First-principles data

When orthorhombic Li4Br2IClF4 (space group Amm2, No. 38) is calculated with r2SCAN+SOC, the electron effective mass m* is 2.19 m_e.
We ran PET-OMAD-S (machine-learned potential) on monoclinic Si2S3O (space group C2, No. 5) (ε_biax = +2% in the (010) plane) (remark: without LO-TO splitting) and found that its top zone-centre optical mode is 933 cm⁻¹.
When tetragonal Tl3CuP2Te2 (space group P-4m2, No. 115) is calculated with PET-OMat-S+D3(BJ) (machine-learned potential), the mean atomic volume is 29.2 Å3/atom.
We ran LDA on TaCu2Al (space group Cmmm) and found that its N(E) within ~0.4 eV of E_F is 0.510 states/eV per atom.
We ran BEEF-vdW on rhombohedral BeCs4Sb2 (space group R-3m, No. 166) and found that its E_f is -0.38 eV/atom.
We ran r2SCAN+D3(BJ) on TiPt2Se4Te2 (space group P-3m1) (+2% uniaxial strain along [11-20]) and found that its magnetization M is 0.03 Bohr magnetons per atom.
We ran HISS+SOC on orthorhombic nickel(II) telluride (NiTe) (space group Cmcm, No. 63) (at the lattice parameters of PtTe) and found that its calculated VBM–CBM gap is 0.00 eV.
When tetragonal Al2InSb3 (space group I-4m2, No. 119) is calculated with GGA-PBEsol, the mean atomic volume is 31.0 Å3/atom.
When Sb2S2Se (space group R-3m) is calculated with rVV10, the softest optical mode frequency at q = 0 (negative if unstable) is 51.44 cm⁻¹.
When monoclinic CdMgPt4La4 (space group C2/m, No. 12) is calculated with GGA-PBEsol, the E_f is -0.89 eV/atom.
We ran GGA-PBEsol on tetragonal ZnFe6Si (space group P4/mmm, No. 123) (remark: doubtful: it relaxed to a cell whose proportions differ from the given one's by over 8%) and found that its mean atomic volume is 11.0 Å3/atom.
When orthorhombic HgCd2Mg2Te5 (space group Imm2, No. 44) is calculated with MACE-MPA-0 (machine-learned potential), the G_VRH is 12.57 GPa, the VRH Young's modulus is 33.53 GPa, the Poisson's ratio (Voigt–Reuss–Hill average) is 0.334, the longitudinal wave velocity of the polycrystalline aggregate is 3.135 km/s, the polycrystalline transverse sound velocity is 1.566 km/s and the Debye characteristic temperature from elastic data is 158.4 K.
When trigonal MoTiZrN3 (space group P312, No. 149) is calculated with optB86b-vdW, the E_f is -1.32 eV/atom.
We ran GGA-PBEsol on rhombohedral In5As4Sb (space group R3m, No. 160) (+0.75% [11-20] uniaxial strain) (remark: without LO-TO splitting) and found that its top zone-centre optical mode is 215 cm⁻¹.
We ran SevenNet-0 (machine-learned potential) on rhombohedral Al3Ga4PAs6 (space group R3m, No. 160) and found that its softest optical mode frequency at q = 0 (negative if unstable) is 34.12 cm⁻¹.
When TaNbN2 (space group Pmma) is calculated with MS-B86bl, the calculated VBM–CBM gap is 0.00 eV.